Computed values

- clean Si(001)-(2×1) with one top-layer Sn neighbour that is not bonded to the reaction site, at the nearest like site, reaction SiH2Cl2(g) → SiHCl2* + H* (dissociative adsorption) at the two atoms of one dimer (bare Si and bare Si), 2.36 nm² cell: r2SCAN+rVV10 R(Si-Si) in the transition-state geometry, new bond 2.85 angstrom, d(H–Si) at the TS (bond formed) 1.68 angstrom, transition-state interatomic distance of the Si–H bond broken in the reaction 1.61 angstrom, lower bound on the TS imaginary frequency 84 cm^-1
- H-terminated Si(001)-(2×1) under −1.5% biaxial strain, reaction SiH4(g) + H* → SiH3* + H2(g) (exchange with a surface group; the molecule's Si atom gives one of its own H atoms to the leaving group, and takes the surface's) at a surface Si atom, 2.29 nm² cell: r2SCAN+rVV10 R(Si-Si) in the transition-state geometry, new bond 3.74 angstrom, d(Si–H) at the TS (bond formed) 2.84 angstrom, R(H-H) in the transition-state geometry, new bond 1.15 angstrom, length of the shortest of 3 scissile Si–H bonds in the TS geometry 1.49 angstrom, TS bond length r(Si–H), longest of 3 bonds broken in the reaction 1.65 angstrom, lower bound on the TS imaginary frequency 1053 cm^-1
- Si(001)-(2×1) with spectator H adatoms and a single Sb atom buried directly below the reaction site, reaction SiHCl3(g) → SiHCl2* + Cl* (dissociative adsorption) at the two atoms of one dimer (bare Si and bare Si), 2.36 nm² cell: r2SCAN+rVV10 R(Si-Si) in the transition-state geometry, new bond 3.03 angstrom, d(Cl–Si) at the TS (bond formed) 4.88 angstrom, transition-state interatomic distance of the Si–Cl bond broken in the reaction 2.06 angstrom, lower bound on the TS imaginary frequency 97 cm^-1
- hydrogen-covered Si0.5Ge0.5 (001) surface with 2×1 periodicity, apart from the reaction site, with in-plane lattice constrained to silicon (ε = −2.0%), reaction Si2H6(g) → SiH3* + SiH3* (dissociative adsorption) at the two atoms of one dimer (bare Si and bare Si), 2.36 nm² cell: r2SCAN+rVV10 (remark: one random arrangement of the alloy) Si-Si distance at the transition state (a bond that the reaction forms, shorter of two) 2.63 Å, Si-Si distance at the transition state (a bond that the reaction forms, longer of two) 2.84 Å, R(Si-Si) in the transition-state geometry, bond broken 2.48 angstrom, lower bound on the TS imaginary frequency 244 cm^-1
- H-terminated Si0.75Ge0.25(001)-(2×1), pseudomorphically strained to Si (−1.0%), reaction Si3H8(g) + H* → SiH3* + Si2H6(g) (exchange with a surface group; the molecule's Si atom gives one of its own H atoms to the leaving group, and takes the surface's) at a surface Si atom, 2.36 nm² cell: r2SCAN+rVV10 (remark: one random arrangement of the alloy) R(Si-Si) in the transition-state geometry, new bond 3.44 angstrom, TS bond distance Si-H, shorter of the two bonds formed in the reaction 1.57 angstrom, distance between Si and H at the transition state, the longer of two bonds the reaction forms 2.05 angstrom, R(Si-Si) in the transition-state geometry, bond broken 3.05 angstrom, transition-state interatomic distance of the Si–H bond broken in the reaction, smaller of two values 1.53 angstrom, TS bond length of the longer of the two Si–H bonds that are cleaved 1.73 angstrom
- otherwise H-covered Si(001)-2×1, with one C atom in the nearest like top site that isn't bonded to the site, reaction SiHCl3(g) → SiHCl2* + Cl* (dissociative adsorption) at the two atoms of one dimer (bare Si and bare Si), 2.36 nm² cell: r2SCAN+rVV10 R(Si-Si) in the transition-state geometry, new bond 3.13 angstrom, d(Cl–Si) at the TS (bond formed) 2.46 angstrom, transition-state interatomic distance of the Si–Cl bond broken in the reaction 2.15 angstrom, lower bound on the TS imaginary frequency 108 cm^-1
- 2×1-reconstructed clean Si(001), reaction Si2H6(g) → Si2H5* + H* (dissociative adsorption; Si2H5 goes to the Si atom and H to the As atom) at the two atoms of one dimer (bare Si and bare As), 2.36 nm² cell: r2SCAN+rVV10 R(Si-Si) in the transition-state geometry, new bond 2.54 angstrom, d(H–As) at the TS (bond formed) 1.81 angstrom, transition-state interatomic distance of the Si–H bond broken in the reaction 1.82 angstrom, lower bound on the TS imaginary frequency 933 cm^-1